Simulation summary

Task: estimate the r2SCAN+rVV10 result for the reaction toluidine → C7H8N* + H* (by N-H scission, opening one of the surface's Si-O bonds; toluidine = p-toluidine) on methylated amorphous SiO2 (a model of SiOCH), with 2.8 Si-CH3 and 1.4 OH per nm² (1.45 nm² cell) (remark: this method missed its lab check on barriers; one patch of a glass that a learned potential made; the slab may have a lower form).
Answer: Ea from the adsorbed state 1.89 eV and transition-state energy referenced to the reactants at infinite separation 0.86 eV

Q: What does rev-vdW-DF2//r2SCAN+rVV10 give for the etch step (*Si)3Si• + HBr(g) → (*Si)3SiBr + H(g) (the dangling bond taking Br from HBr) on H-terminated Si(111) (one H per surface Si atom) (1.15 nm² slab model) (remark: r2SCAN+rVV10 missed its lab check on barriers; semilocal DFT tends to lower or remove radicals' barriers)?
A: The energy barrier from the adsorbed reactants to the transition state is 0.56 eV, the ΔE‡ measured from the separated reactants is 0.20 eV, the reverse barrier height measured from the adsorbed product state is -0.03 eV and the overall Ea (max. rise from any state to a later one, incl. desorption) is 0.63 eV.